First-principles data

Al at the Σ5 (001) twist grain boundary in bcc Mo, one solute atom per 0.99 nm²; DFT-r2SCAN (remark: only its sign was checked against measurements); Rice-Wang change in cleavage work per impurity atom (negative when embrittling), impurity left in place on cleavage: -0.77 eV; work of separation with solute minus that without, per area (solute not moved to another surface site after cleavage): -0.12 J/m²
Mn impurity at the Σ9 (221)[11̄0] symmetric tilt grain boundary in face-centered cubic Cu, one impurity atom per 0.77 nm²; DFT-PBEsol (remark: only its sign in r2SCAN was checked against measurements); Rice-Wang change in cleavage work per impurity atom (negative when embrittling), impurity left in place on cleavage: 0.13 eV